orthorhombic Y2TaN3O in Immm by r2SCAN → formation energy -1.97 eV/atom
trigonal MoSnPt3Se10 in P3m1 by optB88-vdW (remark: doubtful: it includes the strain energy of another functional's geometry) → formation energy -0.33 eV/atom
orthorhombic ZnGa5 in Cmmm by PBEsol → formation energy 0.03 eV/atom
cubic VCu7 in Fm-3m by r²SCAN+rVV10 → formation energy 0.11 eV/atom
orthorhombic VFePd4 in Cmmm by MACE-MPA-0 (machine-learned potential) → formation energy -0.21 eV/atom
orthorhombic GaAl2BAs4 in Imm2 by r2SCAN → formation energy 0.04 eV/atom
Mg2MoInO6 in R3 by SCAN (remark: doubtful: it includes the strain energy of another functional's geometry) → formation energy -2.40 eV/atom
orthorhombic Cs2Na2HfTe4 in C222 by r2SCAN → formation energy -1.20 eV/atom
monoclinic Al3AsSeS2 in Cm by r²SCAN+rVV10 → formation energy -0.43 eV/atom
Nb5MnRh4 in P4/mmm by r2SCAN → formation energy -0.32 eV/atom
monoclinic HfSnS2Se2 in Cm by rVV10 → formation energy -0.89 eV/atom
Mg8S3Se4Te in P4/mmm by LDA → formation energy -1.38 eV/atom
rhombohedral Ta2CoAl3 in R-3m by WC (remark: doubtful: it includes the strain energy of another functional's geometry) → formation energy -0.40 eV/atom
cubic PtCuGaCd in F-43m by HSE06 → formation energy -0.33 eV/atom
orthorhombic Cs3H2F in Cmmm by rSCAN (remark: doubtful: it includes the strain energy of another functional's geometry) → formation energy -1.08 eV/atom
cubic FeMo in Pm-3m by PBEsol → formation energy 0.17 eV/atom